Computed values

Crystal & Symmetry & Case & Theory & Remark & Result \\
\hline
CsCd2GaSe4 & I-42m & - & HSE06 hybrid DFT & - & volume 30.2 Å³/atom \\
Sr2Au & Pnnm & -1.2% biaxial strain in the (010) plane & DFT (PBEsol) & - & volume 39.3 Å³/atom \\
MoRu2Ni & P-6m2 & - & DFT (PBEsol) & - & lowest optical phonon at the zone centre (negative if imaginary) 108.1 cm⁻¹; resistivity from phonons at 300 K (in the basal plane) 22.87 μΩ cm; resistivity from phonons at 300 K (along c) 29.84 μΩ cm; electron-phonon coupling constant λ 0.727; electrons' mean free path at 300 K 2.672 nm \\
TiIrAl5 & P4/mmm & - & SCAN & - & formation energy -0.65 eV/atom \\
KBaTi2O6 & Fm-3m & - & PET-OMat-S (machine-learned potential) & - & shear modulus (Hill average) 91.97 GPa; Young's modulus (Hill average) 228.6 GPa; elastic constant C11 277.0 GPa; elastic constant C12 83.83 GPa; elastic constant C44 89.03 GPa; Poisson's ratio (Hill average) 0.243 \\
InGa3AlN5 & R3m & - & optPBE-vdW & - & volume 12.4 Å³/atom \\
In3GaAl2N6 & P3m1 & under biaxial strain of -2.4% in the (0001) plane & PET-OMAD-S (machine-learned potential) & - & energy relative to the unstrained cell 15.01 meV/atom; mean in-plane stress, positive in tension -7.924 GPa \\
K2Ag2TiS4 & C222 & - & HSE06 hybrid DFT & - & theoretical smallest direct gap 2.989 eV; hole mass (harmonic mean over directions) 0.757 m_e \\
BaLaNO & R3m & - & r2SCAN meta-GGA & - & formation energy -2.10 eV/atom \\
Sn2GeSi & R3m & -1.5% biaxial strain in the (0001) plane & GW (G0W0@r2SCAN) & doubtful & theoretical band gap 0.66 eV \\
LiCd2AlSe4 & I-4 & at 2 GPa & DSH & - & theoretical band gap 3.36 eV \\
Cu2CdGeS2Te2 & Fmm2 & - & r2SCAN meta-GGA & - & volume 24.0 Å³/atom \\
La4Pt2Cu5Ag & Fmm2 & - & DFT (PBEsol) & - & formation energy -0.43 eV/atom \\
IrCuIn2 & Pmmm & - & SOGGA & - & theoretical band gap 0.00 eV \\
HfTaB4 & Pmmm & - & SevenNet-l3i5 (machine-learned potential) & - & bulk modulus 274 GPa \\
BaNi3Ag2 & P6/mmm & - & DFT (PBEsol) & - & density of states within about 0.2 eV of the Fermi level 0.947 states/eV per atom; shear modulus (Hill average) 43.84 GPa; Young's modulus (Hill average) 114.9 GPa; elastic constant C11 146.6 GPa; elastic constant C12 72.53 GPa; elastic constant C13 68.46 GPa \\